Calculated properties

r²SCAN+rVV10 run on w-Al0.67Sc0.33N(0001) capacitor (Pt(111) electrodes, shorted, V = 0), 8 cation planes thick, ordered alloy with zigzag chains of the rarer cation, fcc Pt strained to fit the film, abrupt single-domain model, with 1/3 N removed and 1/3 O added for each outermost cation at its top interface, polarized away from the top interface, at the interface that the polarization points away from (remark: not checked against measurements) finished: areal density of contacts between aluminum in the film and platinum in the electrode = 7.2 per nm², smallest interatomic separation between film-side Al and electrode-side Pt = 3.00 Å, average length of interfacial contacts between Al atoms of the film and Pt atoms of the electrode = 3.01 Å